DFT results

r2SCAN ΔSCF on r2SCAN+rVV10 geometries run on amorphous SiO2 with 4.1 OH groups/nm², surface O atom (bonded to Si, and to Hf of the adsorbate; 0.7 Å below the adsorbate-free surface's top heavy atom) beside reacted Hf(OiPr)4 (split into C9H21HfO3 (on O) and C3H7O (on Si)), surface concentration Γ = 0.34 nm⁻² (remark: its lab check passed, but had no case like this; one small patch, and a learned potential made the glass; the surface is metastable, as it has a lower form; other products may be lower) finished: O 1s BE (vs. E_vac of the adsorbate-free surface, one-point calibration to experiment) = 536.11 eV, XPS chemical shift of O 1s from the substrate component = -2.09 eV, initial-state O 1s chemical shift referenced to the substrate signal = -1.58 eV, final-state (screening) contribution to the O 1s binding energy shift from the substrate line = -0.51 eV
transition-state theory on r2SCAN+rVV10 run on hydroxylated monoclinic HfO2(-111), with 2.3 terminal OH and 2.3 bridging OH per nm², reaction O-Ta(NtBu)(NEt2)2* + H2O → O-Ta(NtBu)(NEt2)(OH)* + HNEt2 (co-reactant's ligand exchange; following O-H* + Ta(NtBu)(NEt2)3 → O-Ta(NtBu)(NEt2)2* + HNEt2; the grafted Ta is bonded to two O of the surface), 1.31 nm² cell (remark: this method missed its lab check on barriers; a higher saddle may lie on the way; the barrier may be largely the molecule's release from another site) finished: log₁₀ of the rate of crossing the barrier from the gas, per free site, in s⁻¹, at p = 1 Torr and T = 300 °C = 3.4, log₁₀ of the rate of crossing the barrier from the gas, per free site, in s⁻¹, at p = 1 Torr and T = 400 °C = 3.2, log k (base 10, s⁻¹) referenced to the adsorbed state, T = 100 °C = -0.5, log k (base 10, s⁻¹) referenced to the adsorbed state, T = 200 °C = 2.3, log k (base 10, s⁻¹) referenced to the adsorbed state, T = 300 °C = 4.1, log k (base 10, s⁻¹) referenced to the adsorbed state, T = 400 °C = 5.4